With RPBE ΔSCF on r2SCAN+rVV10 geometries, we obtain for an S atom (in CH3S; bonded to C, and to 3 W of the surface) of reacted MeSH (split into CH3S (on W) and H (on W)) on clean (110) surface of tungsten (at a coverage of 0.88/nm²) (remark: its lab check passed, but had no case like this; other products may be lower) a S 2p3/2 binding energy (referenced to the Fermi level, calibrated to one measured line) of 163.07 eV.

Calculations on an S atom (bonded to 2 C, and to Ru of the surface) of intact adsorbed thiophene on Ru(0001)-(2×2) with 0.25 ML of O in hcp sites (at a coverage of 0.99/nm²) with r2SCAN ΔSCF on r2SCAN+rVV10 geometries (remark: its lab check passed, but had no case like this; partly dissociated, with a bond stretched by over 18%; a bond of the surface opens) yield a S 2p3/2 binding energy (referenced to the Fermi level, calibrated to one measured line) of 162.41 eV.